When SrPd2Sn2 intermetallic (I4/mmm) is calculated with r²SCAN, the N(EF) with SOC is 0.52 per eV per atom.
When MgZnS2 (magnesium zinc sulfide) (P-4m2) is calculated with r²SCAN, the formation enthalpy is -1.30 eV per atom.
We ran r²SCAN on rock-salt zirconium(III) nitride (Fm-3m) and found that its mean net atomic charge of Zr from Bader analysis is 1.98 e and its mean net atomic charge of N from Bader analysis is -1.98 e.
When Mg30AlVO32 (magnesium aluminum vanadium oxide) (P4/mmm) is calculated with r²SCAN+U, the in-plane electron effective mass m*ab is 0.76 mₑ and the electron mass parallel to the c-axis is 1.0 mₑ.
We ran r²SCAN+rVV10 shifted to the HSE06 gap on (NH4)2CO3·H2O (Pnma) and found that its n(0) is 1.47, its high-frequency dielectric constant is 2.16, its real part of the complex refractive index at 589 nm is 1.48, its static electronic birefringence is 0.078, its optical anisotropy Δn (589 nm) is 0.083 and its Abbe's number is 71.
When NiPd2Pt intermetallic (P4/mmm) is calculated with r²SCAN, the formation enthalpy is -0.02 eV per atom.
We ran r²SCAN+rVV10 on C16H24CaN6O10S4 (P-1) and found that its EFG tensor eigenvalue Vzz for Ca is 2.40 ×10²¹ V/m², its asymmetry parameter of the electric field gradient at Ca is 0.79, its unsigned quadrupole coupling constant (QCC) of Ca is 2.36 MHz and its highest pure quadrupole resonance frequency of calcium is 0.473 MHz.
When SrHgZnF6 (strontium mercury zinc fluoride) (P-31c) is calculated with r²SCAN + SOC, the VB spin splitting is 0.00 meV, the valence-band linear Rashba/Dresselhaus spin-splitting coefficient is 0.00 eV Å, the spin splitting of the conduction band is 0.00 meV and the spin-splitting strength α in the conduction band is 0.00 eV Å.
We ran r²SCAN on Sc4AuGeC (Cmcm) and found that its orbital-resolved DOS at EF for Sc 3d (eV⁻¹ per Sc atom) is 0.55, its orbital-resolved DOS at EF for Au 5d (eV⁻¹ per Au atom) is 0.045, its orbital-resolved DOS at EF for Ge 4s (eV⁻¹ per Ge atom) is 0.007, its orbital-resolved DOS at EF for Ge 4p (eV⁻¹ per Ge atom) is 0.088 and its orbital-resolved DOS at EF for C 2p (eV⁻¹ per C atom) is 0.075.
When Sr3Pb3SnS8 (strontium lead tin sulfide) (R-3m) is calculated with r²SCAN, the r2SCAN gap without SOC is 0.90 eV.
We ran HSE on PdAsS (Pmn21) and found that its calculated band gap is 0.00 eV.
We ran r²SCAN on V7Fe intermetallic (I4/mmm) and found that its magnetization M is 0.00 μB/atom.
When Ca2LaPt2 intermetallic (P21/m) is calculated with r²SCAN, the C44 is 20.9 GPa, the C55 is 15.4 GPa, the C66 is 30.7 GPa, the C15 is -4.0 GPa, the C25 is 0.0 GPa and the C35 is 1.3 GPa.
When half-Heusler TaFeSb is calculated with r²SCAN, the electron density-of-states effective mass is 0.80 mₑ, the Nc at room temperature is 1.8e+19 per cm³, the ΔE to next CB is 0.27 eV, the hole mass is 0.99 mₑ, the hole density-of-states effective mass is 4.0 mₑ and the hole effective density of states (Nv) at room temperature is 2e+20 per cm³.
When Ti2I3Cl (Pmn21) is calculated with HSE, the max abs(m) in Ti atomic spheres is 1.58 μB.
When Li5Ni4AlO10 (lithium nickel aluminum oxide) (P1) is calculated with r²SCAN+U, the magnetization M is 0.00 μB/atom.